DFT results

According to r2SCAN, an O atom (bonded to 1 In and 2 Zn; 2.95 Å from the defect) at interstitial H (charge +1; as a hydroxyl; nearest metals In at 2.6 Å, In at 2.6 Å, In at 3.0 Å, Ga at 3.2 Å and In at 3.8 Å) in amorphous In-Ga-Zn oxide (In:Ga:Zn = 3:1:1) (remark: not checked against measurements; a learned potential made the glass; without the cell's charged background, about 0.2 eV higher per unit of positive charge; with the core hole its sign may differ) has an initial-state oxygen 1s core-electron binding energy minus its mean value in the film without defects of -0.42 eV and an initial-state contribution to the O 1s binding energy shift, referenced to the same atom with no defect present of 0.17 eV.
At the r2SCAN level, an O atom (bonded to 2 In and 1 Ga; 3.65 Å from the defect) at interstitial H (charge +1; as a hydroxyl; nearest metals In at 2.3 Å, Ga at 2.4 Å, In at 2.5 Å, Ga at 2.6 Å and Ga at 2.9 Å) in amorphous InGaZnO4 (remark: not checked against measurements; a learned potential made the glass; without the cell's charged background, about 0.2 eV higher per unit of positive charge; with the core hole its sign may differ) shows an initial-state oxygen 1s core-electron binding energy minus its mean value in the film without defects of -0.50 eV and an initial-state contribution to the O 1s binding energy shift, referenced to the same atom with no defect present of 0.07 eV.
According to r2SCAN, an O atom (bonded to 3 Ga; 3.07 Å from the defect) at an O vacancy holding one H (charge -1; as H on metal; the missing O was bonded to 2 Ga and 2 Zn; nearest metals Ga at 1.4 Å, Ga at 1.7 Å, Ga at 2.1 Å, Ga at 3.0 Å and Ga at 3.6 Å) in a-GaZnO (Ga:Zn = 5:1) (remark: not checked against measurements; a learned potential made the glass; metals trap two of the electrons, and in HSE06 such forms are almost never as stable as charge +1; without the cell's charged background, about 0.2 eV higher per unit of positive charge; with the core hole its sign may differ) has an initial-state oxygen 1s core-electron binding energy minus its mean value in the film without defects of -0.35 eV and an initial-state contribution to the O 1s binding energy shift, referenced to the same atom with no defect present of -0.11 eV.
At the r2SCAN level, an O atom (bonded to 1 Ga and 3 Zn; 3.99 Å from the defect) at an O vacancy holding one H (charge +1; as H on metal; the missing O was bonded to 1 In and 2 Ga; nearest metals Ga at 1.8 Å, In at 2.1 Å, Ga at 2.8 Å, Ga at 3.2 Å and Ga at 3.2 Å) in amorphous In-Ga-Zn oxide (In:Ga:Zn = 1:3:2) (remark: not checked against measurements; a learned potential made the glass; without the cell's charged background, about 0.2 eV higher per unit of positive charge; with the core hole its sign may differ) shows an initial-state oxygen 1s core-electron binding energy minus its mean value in the film without defects of 0.47 eV and an initial-state contribution to the O 1s binding energy shift, referenced to the same atom with no defect present of -0.12 eV.
At the r2SCAN level, an O atom (bonded to 2 In and 2 Ga; 2.51 Å from the defect) at interstitial H (charge +1; as a hydroxyl; nearest metals Ga at 2.3 Å, In at 2.5 Å, In at 2.5 Å, Ga at 2.7 Å and Ga at 2.9 Å) in a-InGaO (In:Ga = 1:2) (remark: not checked against measurements; a learned potential made the glass; without the cell's charged background, about 0.2 eV higher per unit of positive charge; with the core hole its sign may differ) shows an initial-state oxygen 1s core-electron binding energy minus its mean value in the film without defects of -0.04 eV and an initial-state contribution to the O 1s binding energy shift, referenced to the same atom with no defect present of 0.00 eV.
At the r2SCAN level, an O atom (bonded to 3 In and 1 Ga; to 2 In and 1 Ga without the defect; 3.05 Å from the defect) at an O vacancy holding one H (charge -1; as H on metal; the missing O was bonded to 4 In; nearest metals In at 1.8 Å, In at 2.0 Å, In at 2.6 Å, In at 2.8 Å and In at 3.4 Å) in amorphous In-Ga-Zn oxide (In:Ga:Zn = 4:1:1) (remark: not checked against measurements; a learned potential made the glass; it may ionize in a larger cell; metals trap two of the electrons, and in HSE06 such forms are almost never as stable as charge +1; without the cell's charged background, about 0.2 eV higher per unit of positive charge; with the core hole its sign may differ) shows an initial-state oxygen 1s core-electron binding energy minus its mean value in the film without defects of 0.46 eV and an initial-state contribution to the O 1s binding energy shift, referenced to the same atom with no defect present of 0.31 eV.
At the r2SCAN level, an O atom (bonded to 1 In and 3 Zn; 3.19 Å from the defect) at an O vacancy holding one H (charge +1; as H on metal; the missing O was bonded to 2 In and 2 Zn; nearest metals Zn at 1.9 Å, In at 2.1 Å, In at 2.3 Å, Zn at 2.9 Å and Zn at 3.5 Å) in amorphous In-Zn oxide (In:Zn = 1:2) (remark: not checked against measurements; a learned potential made the glass; without the cell's charged background, about 0.2 eV higher per unit of positive charge; with the core hole its sign may differ) shows an initial-state oxygen 1s core-electron binding energy minus its mean value in the film without defects of 0.61 eV and an initial-state contribution to the O 1s binding energy shift, referenced to the same atom with no defect present of 0.07 eV.
At the r2SCAN level, an O atom (bonded to 1 In, 2 Ga and 1 Zn; to 2 Ga and 1 Zn without the defect; 3.07 Å from the defect) at an O vacancy (charge +2; the missing O was bonded to 2 In, 1 Ga and 1 Zn; nearest metals Zn at 2.0 Å, In at 2.3 Å, In at 2.4 Å, Ga at 2.5 Å and Ga at 2.7 Å) in amorphous InGaZnO_x (In/Ga/Zn molar ratio 4/2/3) (remark: not checked against measurements; a learned potential made the glass; without the cell's charged background, about 0.2 eV higher per unit of positive charge; with the core hole its sign may differ) shows an initial-state oxygen 1s core-electron binding energy minus its mean value in the film without defects of 0.39 eV and an initial-state contribution to the O 1s binding energy shift, referenced to the same atom with no defect present of 0.21 eV.
According to r2SCAN, an O atom (bonded to 3 Ga; 2.53 Å from the defect) at an O vacancy holding one H (charge +1; as H on metal; the missing O was bonded to 3 Ga; nearest metals Ga at 1.8 Å, Ga at 1.9 Å, Ga at 2.4 Å, Ga at 3.3 Å and Ga at 3.6 Å) in Ga2O3 with an amorphous structure (remark: not checked against measurements; a learned potential made the glass; without the cell's charged background, about 0.2 eV higher per unit of positive charge; with the core hole its sign may differ) has an initial-state oxygen 1s core-electron binding energy minus its mean value in the film without defects of 0.13 eV and an initial-state contribution to the O 1s binding energy shift, referenced to the same atom with no defect present of 0.15 eV.
At the r2SCAN level, an O atom (bonded to 2 In and 1 Ga; 3.41 Å from the defect) at interstitial H (charge -1; as H on metal; nearest metals Ga at 1.5 Å, Ga at 3.0 Å, In at 3.0 Å, Ga at 3.1 Å and Ga at 3.2 Å) in amorphous In-Ga oxide (In:Ga = 3:1) (remark: not checked against measurements; a learned potential made the glass; usually not the lowest form at this charge; without the cell's charged background, about 0.2 eV higher per unit of positive charge; with the core hole its sign may differ) shows an initial-state oxygen 1s core-electron binding energy minus its mean value in the film without defects of -0.14 eV and an initial-state contribution to the O 1s binding energy shift, referenced to the same atom with no defect present of -0.05 eV.
According to r2SCAN, an O atom (bonded to 1 Ga and 3 Zn; 3.57 Å from the defect) at an O vacancy holding one H (charge -1; as H on metal; the missing O was bonded to 1 In and 3 Zn; nearest metals Zn at 1.6 Å, Zn at 1.8 Å, In at 2.0 Å, Zn at 2.2 Å and Zn at 3.1 Å) in amorphous In-Ga-Zn oxide (In:Ga:Zn = 5:1:6) (remark: not checked against measurements; a learned potential made the glass; it may ionize in a larger cell; metals trap two of the electrons, and in HSE06 such forms are almost never as stable as charge +1; without the cell's charged background, about 0.2 eV higher per unit of positive charge; with the core hole its sign may differ) has an initial-state oxygen 1s core-electron binding energy minus its mean value in the film without defects of 0.43 eV and an initial-state contribution to the O 1s binding energy shift, referenced to the same atom with no defect present of -0.36 eV.
According to r2SCAN, an O atom (bonded to 1 Ga and 2 Zn; 1.73 Å from the defect) at interstitial H (charge -1; as a hydroxyl; nearest metals Zn at 2.5 Å, Zn at 2.5 Å, Zn at 2.5 Å, Zn at 2.6 Å and Zn at 3.1 Å) in amorphous InGaZnO_x (In/Ga/Zn molar ratio 1/1/4) (remark: not checked against measurements; a learned potential made the glass; metals trap two of the electrons, and in HSE06 such forms are almost never as stable as charge +1; without the cell's charged background, about 0.2 eV higher per unit of positive charge; with the core hole its sign may differ) has an initial-state oxygen 1s core-electron binding energy minus its mean value in the film without defects of -0.26 eV and an initial-state contribution to the O 1s binding energy shift, referenced to the same atom with no defect present of -0.29 eV.
According to r2SCAN, an O atom (neighbours Zn at 1.93 Å (which has 4 O), Zn at 1.97 Å (4 O), In at 2.08 Å (5 O)) in amorphous In-Zn oxide (In:Zn = 1:5) (defect-free, quenched sample 1) (remark: not checked against measurements; a learned potential made the glass) has an initial-state oxygen 1s core-electron binding energy minus its mean value in the film without defects of -0.24 eV.
At the r2SCAN level, an O atom (bonded to 3 In and 1 Zn; 3.45 Å from the defect) at interstitial H (charge -1; as a hydroxyl; nearest metals Zn at 2.5 Å, Zn at 2.6 Å, In at 2.6 Å, In at 2.6 Å and In at 2.8 Å) in amorphous In-Zn oxide (In:Zn = 2:1) (remark: not checked against measurements; a learned potential made the glass; it may ionize in a larger cell; metals trap two of the electrons, and in HSE06 such forms are almost never as stable as charge +1; includes a lasting rearrangement of the glass; without the cell's charged background, about 0.2 eV higher per unit of positive charge; with the core hole its sign may differ) shows an initial-state oxygen 1s core-electron binding energy minus its mean value in the film without defects of 0.38 eV and an initial-state contribution to the O 1s binding energy shift, referenced to the same atom with no defect present of 0.07 eV.
At the r2SCAN level, an O atom (bonded to 2 Ga and 1 Zn; 3.17 Å from the defect) at interstitial H (charge +1; as a hydroxyl; nearest metals Zn at 2.2 Å, Zn at 2.4 Å, Zn at 2.5 Å, Ga at 2.7 Å and Zn at 2.9 Å) in a-GaZnO (Ga:Zn = 2:1) (remark: not checked against measurements; a learned potential made the glass; without the cell's charged background, about 0.2 eV higher per unit of positive charge; with the core hole its sign may differ) shows an initial-state oxygen 1s core-electron binding energy minus its mean value in the film without defects of 0.35 eV and an initial-state contribution to the O 1s binding energy shift, referenced to the same atom with no defect present of 0.16 eV.
At the r2SCAN level, an O atom (bonded to 2 In, 1 Ga and 1 Zn; 2.76 Å from the defect) at an O vacancy holding two H (charge 0; as two H on metals; the missing O was bonded to 3 In and 1 Ga; nearest metals Ga at 1.9 Å, In at 2.3 Å, In at 2.3 Å, In at 2.4 Å and In at 3.5 Å) in amorphous InGaZnO_x (In/Ga/Zn molar ratio 5/1/3) (remark: not checked against measurements; a learned potential made the glass; with the core hole its sign may differ) shows an initial-state oxygen 1s core-electron binding energy minus its mean value in the film without defects of 0.28 eV and an initial-state contribution to the O 1s binding energy shift, referenced to the same atom with no defect present of 0.24 eV.
At the r2SCAN level, an O atom (bonded to 2 Ga and 1 Zn; 3.00 Å from the defect) at an O vacancy holding one H (charge +1; as H on metal; the missing O was bonded to 1 In, 1 Ga and 2 Zn; nearest metals Zn at 2.0 Å, Zn at 2.0 Å, Ga at 2.2 Å, In at 2.9 Å and Zn at 3.1 Å) in amorphous In-Ga-Zn oxide (In:Ga:Zn = 2:1:2) (remark: not checked against measurements; a learned potential made the glass; includes a lasting rearrangement of the glass; without the cell's charged background, about 0.2 eV higher per unit of positive charge; with the core hole its sign may differ) shows an initial-state oxygen 1s core-electron binding energy minus its mean value in the film without defects of 0.60 eV and an initial-state contribution to the O 1s binding energy shift, referenced to the same atom with no defect present of 0.36 eV.
At the r2SCAN level, an O atom (bonded to 1 Ga and 3 Zn; 3.30 Å from the defect) at an O vacancy (charge +2; the missing O was bonded to 4 Zn; nearest metals Zn at 2.2 Å, Zn at 2.6 Å, Zn at 3.0 Å, Ga at 3.1 Å and Zn at 3.2 Å) in a-GaZnO (Ga:Zn = 1:2) (remark: not checked against measurements; a learned potential made the glass; without the cell's charged background, about 0.2 eV higher per unit of positive charge; with the core hole its sign may differ) shows an initial-state oxygen 1s core-electron binding energy minus its mean value in the film without defects of 0.00 eV and an initial-state contribution to the O 1s binding energy shift, referenced to the same atom with no defect present of -0.54 eV.
At the r2SCAN level, an O atom (bonded to 1 Ga and 2 Zn; 3.97 Å from the defect) at interstitial H (charge +1; as a hydroxyl; nearest metals Ga at 2.4 Å, Zn at 2.6 Å, Zn at 2.8 Å, Ga at 2.8 Å and In at 3.0 Å) in amorphous InGaZnO_x (In/Ga/Zn molar ratio 1/1/2) (remark: not checked against measurements; a learned potential made the glass; without the cell's charged background, about 0.2 eV higher per unit of positive charge; with the core hole its sign may differ) shows an initial-state oxygen 1s core-electron binding energy minus its mean value in the film without defects of 0.12 eV and an initial-state contribution to the O 1s binding energy shift, referenced to the same atom with no defect present of 0.15 eV.
At the r2SCAN level, an O atom (bonded to 2 In and 1 Zn; 3.01 Å from the defect) at an O vacancy (charge 0; the missing O was bonded to 2 In and 1 Zn; nearest metals In at 1.7 Å, Zn at 2.0 Å, In at 2.2 Å, In at 3.1 Å and Zn at 3.8 Å) in a-InZnO (In:Zn = 1:1) (remark: not checked against measurements; a learned potential made the glass; with the core hole its sign may differ) shows an initial-state oxygen 1s core-electron binding energy minus its mean value in the film without defects of -0.11 eV and an initial-state contribution to the O 1s binding energy shift, referenced to the same atom with no defect present of 0.07 eV.
At the r2SCAN level, an O atom (bonded to 4 Zn; 3.15 Å from the defect) at an O vacancy (charge +2; the missing O was bonded to 1 Ga and 3 Zn; nearest metals Zn at 1.9 Å, Zn at 2.4 Å, Ga at 2.8 Å, Zn at 3.0 Å and Zn at 3.1 Å) in amorphous InGaZnO_x (In/Ga/Zn molar ratio 1/3/6) (remark: not checked against measurements; a learned potential made the glass; without the cell's charged background, about 0.2 eV higher per unit of positive charge; with the core hole its sign may differ) shows an initial-state oxygen 1s core-electron binding energy minus its mean value in the film without defects of -0.12 eV and an initial-state contribution to the O 1s binding energy shift, referenced to the same atom with no defect present of 0.19 eV.
At the r2SCAN level, an O atom (bonded to 4 Zn; 3.02 Å from the defect) at an O vacancy (charge +2; the missing O was bonded to 4 Zn; nearest metals Zn at 2.4 Å, Zn at 2.5 Å, Zn at 2.5 Å, Zn at 2.6 Å and Zn at 2.8 Å) in a-InZnO (In:Zn = 1:3) (remark: not checked against measurements; a learned potential made the glass; without the cell's charged background, about 0.2 eV higher per unit of positive charge; with the core hole its sign may differ) shows an initial-state oxygen 1s core-electron binding energy minus its mean value in the film without defects of 0.22 eV and an initial-state contribution to the O 1s binding energy shift, referenced to the same atom with no defect present of 0.45 eV.
At the r2SCAN level, an O atom (bonded to 3 In; to 4 In and 1 Ga without the defect; 3.12 Å from the defect) at interstitial H (charge +1; as a hydroxyl; nearest metals Ga at 2.4 Å, In at 2.7 Å, Ga at 3.0 Å, Ga at 3.0 Å and In at 3.1 Å) in a-InGaO (In:Ga = 1:1) (remark: not checked against measurements; a learned potential made the glass; without the cell's charged background, about 0.2 eV higher per unit of positive charge; with the core hole its sign may differ) shows an initial-state oxygen 1s core-electron binding energy minus its mean value in the film without defects of -0.42 eV and an initial-state contribution to the O 1s binding energy shift, referenced to the same atom with no defect present of -0.10 eV.
According to r2SCAN, an O atom (bonded to 4 In; 3.82 Å from the defect) at an O vacancy (charge 0; the missing O was bonded to 4 In; nearest metals In at 2.0 Å, In at 2.0 Å, In at 2.4 Å, In at 2.7 Å and In at 4.0 Å) in In2O3 with an amorphous structure (remark: not checked against measurements; a learned potential made the glass; it may ionize in a larger cell; with the core hole its sign may differ) has an initial-state oxygen 1s core-electron binding energy minus its mean value in the film without defects of -0.04 eV and an initial-state contribution to the O 1s binding energy shift, referenced to the same atom with no defect present of -0.07 eV.
According to r2SCAN, an O atom (bonded to 4 In; 3.64 Å from the defect) at an O vacancy (charge +2; the missing O was bonded to 3 In and 1 Ga; nearest metals In at 2.1 Å, Ga at 2.1 Å, In at 2.4 Å, In at 2.7 Å and Ga at 3.1 Å) in a-InGaO (In:Ga = 2:1) (remark: not checked against measurements; a learned potential made the glass; without the cell's charged background, about 0.2 eV higher per unit of positive charge; with the core hole its sign may differ) has an initial-state oxygen 1s core-electron binding energy minus its mean value in the film without defects of 0.43 eV and an initial-state contribution to the O 1s binding energy shift, referenced to the same atom with no defect present of 0.39 eV.